PBE gives the (010) surface of Fe$_2$PtNi intermetallic [C2/m] (4.0-Å-thick slab) an average DOS within approximately ±0.2 eV of the Fermi level of 1.113 states/eV per atom, a DOS spin polarization near E$_F$ of -64.91 % and a maximum local spin moment of 2.967 μB. r²SCAN gives Sn$_3$GeO$_8$ [I-42m] an E$_{form}$ of -1.71 eV atom⁻¹.